First-principles data

Hf2VS3Te3 [P3m1] (on the lattice of Hf2NbS3Te3) was studied in rVV10+SOC, where its net magnetic moment μ equals 0.14 μ_B/atom.

Within r²SCAN, Mo3AsP2 [R32] is found to have an average volume per atom of 15.0 Å³/atom.